compound, space group, system, method, remark, result
the reaction Ti(CH2)(CH3)Cp2* → Ti(CH3)Cp2* + CH2* on N/Ti-terminated TiN(100), -, -, harmonic transition-state theory on rev-vdW-DF2, "this method missed its lab check on barriers; the barrier may be too low, as DFT didn't follow the whole path", "log10 of the forward rate coefficient in s⁻¹ at 200 °C 0.1; log10 of the forward rate coefficient in s⁻¹ at 300 °C 2.5; log10 of the forward rate coefficient in s⁻¹ at 400 °C 4.2; lg(k_rev/s⁻¹) at 300 °C, site-normalised, unit coverages 3.3"
HfZrO4, Pc, "Y–La complex (Y_Hf–La_Zr), ordered alloy, lowest-energy configuration for each charge state", HSE, not checked against measurements, "algebraically smallest eigenvalue of P_ij, the elastic dipole tensor, in the 0 charge state (positive if the crystal expands) 23.1 eV; intermediate eigenvalue of the elastic dipole tensor in charge state 0 (positive for lattice expansion) 27.9 eV; maximum eigenvalue of the elastic dipole tensor P_ij for q = 0 (positive = expansive) 33.7 eV"
H loss from Ta(NH2)I3* to give Ta(NH)I3* and H* on the N-terminated (10-11) facet of epsilon-TaN, -, -, RPBE//rev-vdW-DF2, this method puts whole depositions too far uphill; a pose with a barely broken bond is lower, reaction energy for separately adsorbed reactants and products -0.39 eV
amorphous GaZnO_x (Ga/Zn = 2/1), -, "O atom (bonded to 2 Ga and 1 Zn; 3.51 Å from the defect) at an O vacancy (charge +2; the missing O was bonded to 2 Ga and 1 Zn; nearest metals Zn at 2.2 Å, Ga at 2.7 Å, Ga at 3.3 Å, Ga at 3.5 Å and Zn at 3.5 Å)", LAK on r2SCAN geometries, such values missed their lab check; a learned potential made the glass, ¹⁷O NMR quadrupolar coupling parameter C_Q 4.44 MHz
"clean (010) face of orthorhombic NiSi (Pnma, shortest axis b)", -, "N atom (bonded to 2 C and Hf) of intact adsorbed HfCp(NMe2)3, areal coverage of 0.44 per square nanometer", PBEsol ΔSCF on r2SCAN+rVV10 geometries, "not checked against measurements; the thin slab distorts; the surface is metastable, as it has a lower form", "core-level N 1s binding-energy shift (relative to N bonded to 2 C and Hf in gaseous HfCp(NMe2)3, a mean over 3 such atoms, after adding the adsorbate-free surface's work function) -0.06 eV"
"aqueous cleavage of the Ge-Ge bond of Ge(OH)2-Ge on an edge of a ten-atom cage cut from germanium and capped with H, as on a (100) face (a cluster model of germanium) by OH⁻", -, "3 additional explicit water molecules, 1 M etchant, associative mechanism", ωB97M-V/SMD//B3LYP-D4, this method missed its lab check; ωB97M-V's barriers for Ge and SiGe are far above those from measured etch rates, gas-phase electronic contribution to ΔG‡ at 25 °C -67.8 kJ mol⁻¹; continuum solvation contribution to ΔG‡ at 25 °C 82.3 kJ mol⁻¹; ΔZPVE term in ΔG‡ (25 °C) 1.2 kJ mol⁻¹; finite-temperature enthalpy correction to the Gibbs free energy barrier (without ZPVE) at 25 °C -2.5 kJ mol⁻¹; entropic barrier −TΔS‡ at 25 °C 62.8 kJ mol⁻¹
gas-phase dissociative electron attachment e⁻ + SbH(NEtMe)2 → SbH(NEtMe) + NEtMe⁻, -, -, CCSD(T)//ωB97X-D3(BJ), not checked against measurements, thermodynamic threshold energy at 0 K 1.61 eV
a-InGaZnO (In:Ga:Zn = 2:1:3), -, "O atom (bonded to 2 In and 2 Zn; 3.47 Å from the defect) at an O vacancy holding one H (charge +1; as H on metal; the missing O was bonded to 2 In, 1 Ga and 1 Zn; nearest metals Ga at 1.7 Å, In at 2.2 Å, In at 2.5 Å, Zn at 2.5 Å and Ga at 3.2 Å)", r²SCAN, "not checked against measurements; a learned potential made the glass; without the cell's charged background, about 0.2 eV higher per unit of positive charge; with the core hole its sign may differ", "O 1s binding energy shift in the initial-state approximation, relative to the O mean in the pristine film -0.28 eV; initial-state contribution to the O 1s binding energy shift, referenced to the same atom with no defect present 0.13 eV"
cubic diamond (C), -, "interstitial N atom, overall spin moment 0 μB when the defect charge is +1, 1 μB when it is 0", r²SCAN, "such barriers missed their lab check, and real ones can be far lower", classical barrier for hole capture at charge state 0 (configuration-coordinate diagram) 0.15 eV; Marcus barrier height for hole trapping at the defect with charge 0 0.02 eV
reaction of H2O2 with Se(GeH3)(GeH2OH) in water to give H2O and Se(GeH3)(OGeH2OH), -, "1 M undissociated species in pure water, implicit solvent only", LC-ωPBE-D3(BJ)/SMD//B3LYP-D4, checked against only a few measurements, ΔG at 25 °C -184.2 kJ mol⁻¹
Al diffusion along the Σ13 (431)[-111] symmetric tilt grain boundary in fcc Cu, -, -, RPBE, the same calculation in r2SCAN missed its lab check; may depend on the cell's width, "activation energy difference relative to bulk diffusion, along the easiest direction -0.44 eV; activation energy in the easiest direction minus the bulk value, plus the segregation energy -0.55 eV"
B migration along the Σ9 (221)[1-10] symmetrical tilt grain boundary in fcc Rh, -, -, GGA-PBEsol, the same calculation in r2SCAN missed its lab check, "activation energy for diffusion along [1-10] (including any defect formation energy) 0.43 eV; activation energy for diffusion along [11-4] (including any defect formation energy) 2.69 eV; activation energy difference relative to bulk diffusion, along the easiest direction -1.87 eV; activation energy in the easiest direction minus the bulk value, plus the segregation energy -3.14 eV"